At the r2SCAN+SOC level, holes in MgHgS2 (P-4m2) shows a highest power factor normalised by the relaxation time at room temperature with a Seebeck coefficient of magnitude no less than 100 microvolts per K of 12 ×10¹⁰ W/(m K² s).

At the r2SCAN+SOC level, positive charge carriers (holes) in orthorhombic RuB2 (remark: The undoped crystal's own electrons and holes change the coefficient by 10 μV/K or more up to 10²¹ per cm³ at 300 K, up to 10²¹ at 600 K and up to 10²¹ at 900 K, and the second set's often at heavier doping and lower temperature too. Those values, of which some even have their sign reversed, hang on the overlap, and on giving electrons and holes the same relaxation time. r2SCAN can close a real gap. HSE06 gives these bands no gap) shows a largest ratio of power factor to scattering time at room temperature of 0.024 ×10¹⁰ W/(m K² s) and a largest ratio of power factor to scattering time at 600 K of 0.018 ×10¹⁰ W/(m K² s).

According to HSE06+SOC, positive charge carriers (holes) in Cs2PdI2Br4 (I4/mmm) has a largest ratio of power factor to scattering time at room temperature of 8.4 ×10¹⁰ W/(m K² s), a largest ratio of power factor to scattering time at 600 K of 21 ×10¹⁰ W/(m K² s) and a largest ratio of power factor to scattering time at 900 K of 31 ×10¹⁰ W/(m K² s).

At the r2SCAN+SOC level, free carriers (electrons) in Cu2ZnSnS4 (P-42c) (remark: The undoped crystal's own electrons and holes change the coefficient by 10 μV/K or more up to 10¹⁸ per cm³ at 600 K and up to 10¹⁹ at 900 K, and the second set's often at heavier doping and lower temperature too. Those values hang on the gap, and on giving electrons and holes the same relaxation time. r2SCAN usually makes a gap too narrow. HSE06 gives these bands a gap of 1.28 eV) shows a highest power factor normalised by the relaxation time at room temperature with a Seebeck coefficient of magnitude no less than 100 microvolts per K of 1.3 ×10¹⁰ W/(m K² s) and a highest power factor normalised by the relaxation time at 600 K with a Seebeck coefficient of magnitude no less than 100 microvolts per K of 4.2 ×10¹⁰ W/(m K² s).

At the HSE06+SOC level, positive charge carriers (holes) in antifluorite Na2S (Fm-3m) shows a largest ratio of power factor to scattering time at room temperature of 31 ×10¹⁰ W/(m K² s), a largest ratio of power factor to scattering time at 600 K of 63 ×10¹⁰ W/(m K² s) and a largest ratio of power factor to scattering time at 900 K of 78 ×10¹⁰ W/(m K² s).

According to r2SCAN+SOC, positive charge carriers (holes) in TeOF2 (P21) has a largest ratio of power factor to scattering time at room temperature of 7.6 ×10¹⁰ W/(m K² s), a largest ratio of power factor to scattering time at 600 K of 12 ×10¹⁰ W/(m K² s) and a largest ratio of power factor to scattering time at 900 K of 14 ×10¹⁰ W/(m K² s).

At the r2SCAN+SOC level, holes in MgCdSn2P4 (I-4) shows a highest power factor normalised by the relaxation time at room temperature with a Seebeck coefficient of magnitude no less than 100 microvolts per K of 16 ×10¹⁰ W/(m K² s).

At the HSE06+SOC level, holes in Zn2(AsO4)(OH) (P-1) shows a largest ratio of power factor to scattering time at room temperature of 16 ×10¹⁰ W/(m K² s), a largest ratio of power factor to scattering time at 600 K of 23 ×10¹⁰ W/(m K² s) and a largest ratio of power factor to scattering time at 900 K of 26 ×10¹⁰ W/(m K² s).

At the HSE06+SOC level, free carriers (electrons) in HgCd3Te4 (P-43m) shows a highest power factor normalised by the relaxation time at 900 K with a Seebeck coefficient of magnitude no less than 100 microvolts per K of 5.4 ×10¹⁰ W/(m K² s).

According to HSE06+SOC, free carriers (electrons) in InP4N7 (Pmn21) has a largest ratio of power factor to scattering time at room temperature of 20 ×10¹⁰ W/(m K² s), a largest ratio of power factor to scattering time at 600 K of 41 ×10¹⁰ W/(m K² s) and a largest ratio of power factor to scattering time at 900 K of 51 ×10¹⁰ W/(m K² s).

At the HSE level, free carriers (electrons) in Tm(HCO2)3 (R3m) shows a largest ratio of power factor to scattering time at room temperature of 9.1 ×10¹⁰ W/(m K² s), a largest ratio of power factor to scattering time at 600 K of 24 ×10¹⁰ W/(m K² s) and a largest ratio of power factor to scattering time at 900 K of 42 ×10¹⁰ W/(m K² s).

At the r2SCAN+SOC level, free carriers (electrons) in CdBeS2 (Pmc21) shows a largest ratio of power factor to scattering time at room temperature of 2.1 ×10¹⁰ W/(m K² s), a largest ratio of power factor to scattering time at 600 K of 5.6 ×10¹⁰ W/(m K² s) and a largest ratio of power factor to scattering time at 900 K of 10 ×10¹⁰ W/(m K² s).

At the HSE06+SOC level, positive charge carriers (holes) in ilmenite-type TiSnO3 (R-3) shows a largest ratio of power factor to scattering time at room temperature of 2.7 ×10¹⁰ W/(m K² s), a largest ratio of power factor to scattering time at 600 K of 7.5 ×10¹⁰ W/(m K² s) and a largest ratio of power factor to scattering time at 900 K of 13 ×10¹⁰ W/(m K² s).

At the HSE06+SOC level, holes in Pb3TiO6 (Cmc21) shows a largest ratio of power factor to scattering time at room temperature of 12 ×10¹⁰ W/(m K² s), a largest ratio of power factor to scattering time at 600 K of 19 ×10¹⁰ W/(m K² s) and a largest ratio of power factor to scattering time at 900 K of 21 ×10¹⁰ W/(m K² s).

According to HSE06+SOC, electrons in Ba2Sc2O5 (P4/mmm) has a largest ratio of power factor to scattering time at room temperature of 3.5 ×10¹⁰ W/(m K² s), a largest ratio of power factor to scattering time at 600 K of 9.7 ×10¹⁰ W/(m K² s) and a largest ratio of power factor to scattering time at 900 K of 17 ×10¹⁰ W/(m K² s).

According to r2SCAN+SOC, electrons in Rb2ScSi4O10F (I4/m) has a largest ratio of power factor to scattering time at room temperature of 3.8 ×10¹⁰ W/(m K² s), a largest ratio of power factor to scattering time at 600 K of 9.4 ×10¹⁰ W/(m K² s) and a largest ratio of power factor to scattering time at 900 K of 15 ×10¹⁰ W/(m K² s).